- In2BaTe4 (Cccm), P at the Te position (site 1 of 2), 1/16 substitution: SOGGA total spin moment per cell 1.003 μ_B, largest atomic spin magnetic moment 0.288 μ_B
- BaSi4O9 (P-6c2), Bi at the Si position (6-fold site), 1/8 substitution: GGA-PBEsol total spin moment per cell 0.998 μ_B, largest atomic spin magnetic moment 0.217 μ_B, median energy of optical excitations 9.869 eV
- KNa2ScI6 (R3), neutral I vacancy (site 1 of 2), 30-atom cell: r2SCAN meta-GGA total spin moment per cell 1 μ_B, largest atomic spin magnetic moment 0.407 μ_B
- ScSeCl, neutral Se vacancy in a sheet, 36-atom cell: r2SCAN+D3(BJ)-ATM (remark: doubtful) total spin moment per cell 0.500 μ_B, largest atomic spin magnetic moment 0.062 μ_B
- AlInSe3 (Cmc21), neutral Se-on-Al antisite defect, 30-atom supercell: r2SCAN+D3(BJ) total spin moment per cell 1 μ_B, largest atomic spin magnetic moment 0.318 μ_B
- bromellite (beryllium oxide), Si at the O position, 1/24 substitution: PBEsol+SOC total spin moment per cell 1.999 μ_B, largest atomic spin magnetic moment 0.515 μ_B, highest atom-resolved orbital moment m_L in absolute value 0.001 μ_B
- HNiOCl (Cm), Au substituting for Ni, 1 in 9: BEEF-vdW (remark: doubtful: the moment doesn't fit the electron count, so bands are partly filled on this k-mesh) total spin moment per cell 15.97 μ_B, largest atomic spin magnetic moment 1.530 μ_B
- 2H-MoSe2 (P63/mmc), Sn substituting for Mo, 1 in 8: PBEsol+SOC (remark: doubtful: the moment doesn't fit the electron count, so bands are partly filled on this k-mesh) total spin moment per cell 1.234 μ_B, largest atomic spin magnetic moment 0.257 μ_B, highest atom-resolved orbital moment m_L in absolute value 0.022 μ_B
- Na3Ba3SbBi2 (P31m), Lu at the Ba position, 1/9 substitution: GGA-PBEsol (remark: doubtful) total spin moment per cell 0.500 μ_B, largest atomic spin magnetic moment 0.068 μ_B
- WLiFrO4 (I-4), neutral O self-interstitial, 28-atom supercell: LAK total spin moment per cell 2 μ_B, largest atomic spin magnetic moment 1.506 μ_B
- MoCu2Te4 (I-4), neutral Mo-on-Cu antisite defect, 35-atom supercell: r2SCAN+rVV10 total spin moment per cell 1 μ_B, largest atomic spin magnetic moment 0.675 μ_B
- gold(I) chloride (I41/amd), Pb at the Au position, 1/16 substitution: vdW-DF-cx total spin moment per cell 0.926 μ_B, largest atomic spin magnetic moment 0.432 μ_B